Simulation summary

Task: estimate the HSE06@PBE result for chalcopyrite-type NaPN2 (under biaxial strain of +1.5% in the (001) plane).
Answer: calculated band-gap energy 6.08 eV

Q: What does DFT (PBEsol) give for cubic HfPd2Li (space group Fm-3m)?
A: The density of states within about 0.2 eV of the Fermi energy is 0.603 states/eV per atom, the mean magnitude of the group velocity on the Fermi surface is 5.915 10⁵ m/s, the arithmetic mean of the Voigt and Reuss shear moduli is 12.01 GPa, the Hill Young's modulus EH is 34.99 GPa, the C11 is 133.3 GPa and the C12 is 132.1 GPa.

Task: estimate the DFT (PBEsol) result for tetragonal B2PSb (space group P-4m2).
Answer: directionally averaged hole effective mass (harmonic mean) 0.238 m_0

Task: estimate the DFT (PBEsol) result for trigonal Ag2In3 (space group P-3m1).
Answer: density of states within about 0.2 eV of the Fermi energy 0.388 states/eV per atom, unscreened plasma energy averaged over polarisation directions 7.524 eV, basal-plane Drude plasma energy ħω_p 7.345 eV, intraband plasma energy for polarisation parallel to the c axis 7.870 eV, bulk resistivity × MFP, directional mean 10.51 10⁻¹⁶ Ω m² and basal-plane resistivity scaling figure of merit (ρ0λ) 11.07 10⁻¹⁶ Ω m²